Computed values

- (001) β-ZrSi surface (No. 63), 13.2 Å thick layer: MACE-MPA-0 (machine-learned potential) E$_{surf}$ 1.89 J m⁻²
- (11$\bar{2}$0) rhombohedral W$_6$Mo surface (No. 148), 11.9 Å thick layer: MACE-MPA-0 (machine-learned potential) E$_{surf}$ 3.53 J m⁻²
- (110) cubic MgAg surface (No. 221), 9.1 Å thick layer: MACE-MPA-0 (machine-learned potential) E$_{surf}$ 0.78 J m⁻²
- (001) orthorhombic GaAl$_2$As$_3$ surface (No. 71), 22.4 Å thick layer: DFT (LDA) (remark: doubtful: it includes the strain energy of another functional's geometry) E$_{surf}$ 0.94 J m⁻²
- GaAl3PSb3 (Cm), (010) surface, 8.5 Å film: PET-MAD-S 1.6 (machine-learned potential) E$_{surf}$ 0.63 J m⁻²
- (11$\bar{2}$0) rhombohedral InGaZnO$_4$ surface (No. 160), 6.7 Å thick layer: MACE-MPA-0+D3(BJ) (machine-learned potential) E$_{surf}$ 1.27 J m⁻²
- (110) zinc-blende CdSe surface, 17.2 Å thick layer: PET-OMat-S (machine-learned potential) E$_{surf}$ 0.26 J m⁻²
- LiMgN (Pnma), (001) surface, 12.5 Å film: MACE-MPA-0+D3(BJ) (machine-learned potential) E$_{surf}$ 2.26 J m⁻²
- (001) C54 TiSi$_2$ surface (No. 70), 6.4 Å thick layer: PET-MAD-S 1.6 (machine-learned potential) E$_{surf}$ 1.97 J m⁻²
- (100) monoclinic InGaO$_3$ surface (No. 12), 6.4 Å thick layer: DFT (LDA) (remark: doubtful: it includes the strain energy of another functional's geometry) E$_{surf}$ 0.63 J m⁻²
- (001) monoclinic Mg$_2$ZnSi$_2$ surface (No. 13), 16.7 Å thick layer: PBE+D4 (remark: doubtful: it includes the strain energy of another functional's geometry) E$_{surf}$ 0.93 J m⁻²
- TiNbO4 (I-4m2), (100) surface, 3.9 Å film: BLYP (remark: doubtful: it includes the strain energy of another functional's geometry) E$_{surf}$ 0.47 J m⁻²
- (001) B1 NbC surface, 11.2 Å thick layer: DFT (LDA) (remark: doubtful: it includes the strain energy of another functional's geometry) E$_{surf}$ 1.88 J m⁻² [measured: NbC (Fm-3m): mean surface energy 2.35 J/m²]
- (001) α-WSi$_2$ surface, 7.9 Å thick layer: CHGNet 0.3.0 (machine-learned potential) E$_{surf}$ 0.61 J m⁻²
- (110) ZnSe surface, 8.0 Å thick layer: PBE+D4 (remark: doubtful: it includes the strain energy of another functional's geometry) E$_{surf}$ 0.53 J m⁻² [measured: surface energy 0.6 J/m² ((110) face, fracture energy, fracture experiments)]
- vacancy-ordered double perovskite Cs2SnBr6 (Fm-3m), (111) surface, 6.2 Å film: DFT-r2SCAN E$_{surf}$ 0.08 J m⁻²
- (11$\bar{2}$0) hexagonal ordered Sn$_{0.5}$Ge$_{0.5}$ surface (No. 194), 4.1 Å thick layer: DFT (LDA) (remark: doubtful: it includes the strain energy of another functional's geometry) E$_{surf}$ 0.63 J m⁻²
- (110) orthorhombic ZrSnS$_4$ surface (No. 74), 10.2 Å thick layer: DFT-PBE E$_{surf}$ 0.30 J m⁻²
- (001) MnP-type WP surface, 9.4 Å thick layer: DFT-PBEsol (remark: doubtful: it includes the strain energy of another functional's geometry) E$_{surf}$ 2.57 J m⁻²
- (001) tetragonal HfZr$_2$N$_3$ surface (No. 139), 20.6 Å thick layer: DFT-r2SCAN (remark: doubtful: it includes the strain energy of another functional's geometry) E$_{surf}$ 1.75 J m⁻²
- (110) rock-salt BaSe surface, 13.9 Å thick layer: MACE-MPA-0 (machine-learned potential) E$_{surf}$ 0.59 J m⁻²
- (100) orthorhombic PtNiSi$_2$ surface (No. 31), 3.5 Å thick layer: DFT (LDA) E$_{surf}$ 1.74 J m⁻²
- (010) monoclinic CoNiGeSi surface (No. 11), 8.1 Å thick layer: DFT-PBEsol E$_{surf}$ 2.07 J m⁻²
- (110) orthorhombic ordered Ta$_{0.5}$Nb$_{0.5}$Ga$_3$ surface (No. 67), 11.5 Å thick layer: DFT-PBE E$_{surf}$ 1.21 J m⁻²
- (111) L12 MnPt$_3$ surface, 11.3 Å thick layer: DFT-r2SCAN (remark: doubtful: it includes the strain energy of another functional's geometry) E$_{surf}$ 1.79 J m⁻²
- (111) cubic La$_3$Mg surface (No. 221), 14.5 Å thick layer: optB88-vdW (remark: doubtful: it includes the strain energy of another functional's geometry) E$_{surf}$ 0.97 J m⁻²
- (001) FeB-type TiSi surface, 10.0 Å thick layer: DFT-PBEsol (remark: doubtful: it includes the strain energy of another functional's geometry) E$_{surf}$ 2.70 J m⁻²
- (10$\bar{1}$0) trigonal AuCu$_3$Sn$_4$ surface (No. 164), 3.7 Å thick layer: DFT-PBE E$_{surf}$ 0.55 J m⁻²
- (010) monoclinic Ga$_3$PAsSb surface (No. 8), 6.2 Å thick layer: PBE+D3(BJ) (remark: doubtful: it includes the strain energy of another functional's geometry) E$_{surf}$ 0.81 J m⁻²
- (100) monoclinic MgSiO$_3$ surface (No. 12), 18.8 Å thick layer: DFT-PBE E$_{surf}$ 0.12 J m⁻²
- (11$\bar{2}$0) wurtzite InSb surface, 9.4 Å thick layer: PET-OMat-S+D3(BJ) (machine-learned potential) E$_{surf}$ 0.49 J m⁻²
- (100) rutile RuO$_2$ surface, 8.9 Å thick layer: MACE-MPA-0 (machine-learned potential) E$_{surf}$ 1.32 J m⁻²